{"compound": "amorphous In-Ga-Zn oxide (In:Ga:Zn = 3:1:1)", "system": "O atom (bonded to 1 In, 1 Ga and 1 Zn; 2.82 Å from the defect) at interstitial H (charge +1; as a hydroxyl; nearest metals Zn at 2.4 Å, In at 2.6 Å, In at 2.7 Å, In at 2.8 Å and In at 3.4 Å)", "method": "LAK on r2SCAN geometries", "remark": "such values missed their lab check; a learned potential made the glass", "quadrupole coupling C_Q of ¹⁷O [MHz]": 4.68}
{"compound": "monoclinic HfO2", "system": "nitrogen substitutional on oxygen complexed with a nitrogen substitutional on oxygen (N_O–N_O), on the O site with 3 Hf neighbours at a mean 2.08 Å and the O site with 3 Hf neighbours at a mean 2.08 Å, net spin 1 μB at charge +1 and 0 μB at charge 0", "method": "DD-r2SCAN", "remark": "it has rearranged away from the named sites; one charge is never the lowest (negative U); the host also self-traps holes; such values missed their lab check", "emission width at 0 K (hole capture at charge 0) [eV]": 0.55}
{"compound": "Si–C bond breaking by HF2⁻ ions in aqueous solution for SiF3–CH2F, a cluster model of an unexposed or plasma-treated low-k dielectric film", "system": "3 further explicit waters, etchant at 1 mol/L, associative path", "method": "ωB97M-V/SMD//B3LYP-D4", "remark": "this method missed its lab check; no saddle was found, so a constrained structure stands in for it", "electronic energy of the first transition state relative to the separated reactants (Si-F forms and H transfer) [kJ/mol]": -23.4}
{"compound": "amorphous phase of ZrSiO4", "system": "reaction Si-O + NH3 → Si-NH2 + H-O of one molecule with one Si-O bond, at one 1.67 Å bond picked for a low transition state, with the attacked Si bonded to 4 O, and the leaving O to 1 Si and 2 Zr at angles of 98° and 105° to the bond", "method": "transition-state theory on r2SCAN+rVV10", "remark": "not checked against measurements; a learned potential made the glass; other bonds change too; may be several orders of magnitude too high; the search is unsure in glasses with a metal; a higher saddle may lie on the way; no tunnelling or back reaction", "log10 of the rate per bond in s⁻¹ (in equilibrium with the gas at 1 bar, 25 °C)": -4.3}
{"compound": "polar o-HfO2 co-doped with cation-site La (6.25%) and anion-site H (3.12%)", "system": "stress-free, one quasi-random Hf30La2O62H2 cell, uniform polarization reversal with the polar and spacer layers swapping roles", "method": "r2SCAN meta-GGA", "remark": "not checked against measurements", "switching barrier [meV per formula unit]": 68.4, "energy of the reversed state relative to the start, with the dopants left in place [meV per formula unit]": 34.6, "spontaneous polarization (half the charge switched along c) [μC/cm²]": 48.0}
{"compound": "dissociation of adsorbed Si2H6 into 2 adsorbed SiH3 on Ir(111) at a Cl precoverage of 7.8 nm⁻²", "system": "1.03 nm² cell", "method": "r2SCAN+rVV10//rev-vdW-DF2", "remark": "not checked against measurements; the layer rearranges into a higher form than its reference, and a lower one may exist; a pose with a barely broken bond is lower; an adsorbed state may be short-lived; it may split as it lands; a bond is so stretched that an adsorbate may be little more than its pieces; the search may have missed a lower arrangement of the layer", "reaction energy (each species adsorbed separately) [eV]": -2.62}
{"compound": "exchange reaction Ti(CH3)Cl3(g) + Al(N(CH3)2)3(g) → Ti(N(CH3)2)(CH3)Cl2(g) + Al(N(CH3)2)2Cl(g)", "method": "ωB97X-D3(BJ)", "Ti-N distance (new bond in the first product) [Å]": 1.83, "Ti-N Mayer bond order (new bond in the first product)": 1.17, "Hirshfeld charge on the Ti in the first product [e]": 0.47, "Al-Cl distance (new bond in the second product) [Å]": 2.10, "Al-Cl Mayer bond order (new bond in the second product)": 1.13, "Hirshfeld charge on the Al in the second product [e]": 0.57}
{"compound": "protolytic elimination of CH4 from Ta(CH3)3Cl2 + HCl to form Ta(CH3)2Cl3 in the gas phase", "method": "ωB97X-D3(BJ)", "Ta-C distance (reacting bond in the first reactant) [Å]": 2.14, "Ta-C Mayer bond order (reacting bond in the first reactant)": 1.10, "Hirshfeld charge on the Ta in the first reactant [e]": 0.68, "H-Cl distance (reacting bond in the second reactant) [Å]": 1.28, "H-Cl Mayer bond order (reacting bond in the second reactant)": 0.99}